Simulation summary

ScWMoO6 (space group P-31c, No. 163); r2SCAN+U; valence-band separation E_v1 − E_v2 within the VBM spin channel 0.17 eV
Ti5Ni2 (space group C2/c, No. 15); r2SCAN; NN Ti–Ni separation 2.28 angstrom
Mn4CoZnN2 (space group P-6m2, No. 187); r2SCAN; slope of ln(magnetic moment) vs. ln(volume) 0.80; bulk modulus of elasticity 124 GPa
Sc2Mn4Ni3C3 (space group C2/c, No. 15); r2SCAN; NN Mn–C separation 1.94 angstrom; NN Sc–C separation 2.26 angstrom; NN Mn–Ni separation 2.51 angstrom
Pd5Pt2Al (space group Pbam, No. 55); r2SCAN; DOS at E_F with SOC 1.02 per eV per atom
YMnFeP2 (space group I-4m2, No. 119); r2SCAN; intraband plasma frequency 2.08 eV; rms band velocity at the Fermi level 2.81 ×10⁵ m/s; product of electrical resistivity ρ and carrier mean free path λ 34.1 ×10⁻¹⁶ Ω m²; lowest plasma frequency ω_p 1.80 eV; maximum plasma frequency 2.55 eV; resistivity scaling figure of merit ρλ for the best axis 25.3 ×10⁻¹⁶ Ω m²
RbSO4F (space group P-1, No. 2); r2SCAN; m_e* (12° from [111]) 9.0 m_e; m_e* (15° from [1−10]) 18 m_e
BaLa3Se4 (space group P6_3/mmc, No. 194); r2SCAN+rVV10; avg. Im ε_inter for λ from 800 to 2500 nm 11